Calculations on a single In adatom on Rh(111) with PBEsol yield a d_min(adatom–Rh) at the saddle point of the lowest-energy hopping path of 2.64 Å, a perpendicular height at the transition state for the most favourable hop, referenced to the clean surface's highest atom of 2.26 Å, a Bader charge at the saddle point of the lowest-barrier hop of 0.48 e and an adatom local spin magnetic moment, magnitude, by Hirshfeld analysis at the saddle of the minimum-barrier hop of 0.00 Bohr magnetons.